Calculated properties

At the r2SCAN level, CaZn2F6 [#12] shows a bulk modulus of 68 GPa.
According to r2SCAN, Rb3Li2F6 [#69] has a magnetisation of 0.066 T and a spin polarisation at Fermi level of -100 %.
According to r2SCAN+rVV10, Y3Te2S2 [#12] has a shear modulus of 31.3 GPa, a Young's modulus of 79.4 GPa, a Poisson ratio of 0.27, a density of 5.04 g/cm³, a hydrostatic bulk modulus of 56.9 GPa and a universal anisotropy index of 1.2.
At the r2SCAN level, La2CuAl3 [P63/mmc] shows a bulk modulus of 72 GPa.
At the r2SCAN level, SrMgSi [#194] shows a r2SCAN gap without the coupling of 0.13 eV.
At the r2SCAN level, Sc9Ga3O2 [#164] shows a nearest neighbours (Sc–O) of 2.16 Å and a nearest neighbours (Sc–Ga) of 3.08 Å.
According to r2SCAN, Sr2PdScO6 [P21/c] has a magnetisation of 0.092 T and a spin polarisation at Fermi level of -94 %.
According to r2SCAN+U, Cs2RbMo3F12 [#166] has an electrons per atom (filled shells, F 2p) of 5.7 and a band centre from the valence band top (filled shells, F 2p) of -4.50 eV.
At the r2SCAN level, Y3BiO6 [R-3] shows an elastic constant (C15) of 1.9 GPa.
At the r2SCAN level, CoAu3Al6 [P3m1] shows a mean Bader charge (Co) of -2.78 e, a mean Bader charge (Au) of -2.71 e and a mean Bader charge (Al) of 1.82 e.
According to r2SCAN+rVV10, C12H10Cl2N6S2Zn [#15] has a formation energy of -0.1 eV/atom.
At the r2SCAN level, CrFe3 [Pm-3n] shows an interband ε2 (0.5 eV) of 30, an interband ε2 (0.75 eV) of 33, an interband ε2 (1 eV) of 24, an interband ε2 (1.25 eV) of 28, an interband ε2 (1.5 eV) of 46 and an interband ε2 (2 eV) of 32.
At the r2SCAN level, ZrFeCo4 [#216] shows a volume of 13 Å³/atom.
At the r2SCAN level, BaCaAu2In2 [P-3m1] shows a computed band gap with spin-orbit coupling of 0.00 eV.
At the r2SCAN+rVV10 level, Ba4Rh [Cmmm] shows a mean Bader basin volume (Ba) of 51.2 Å³ and a mean Bader basin volume (Rh) of 42.1 Å³.
According to r2SCAN, Ba2CdRuO6 [#12] has a site moments (Ru) of 1.08 μB.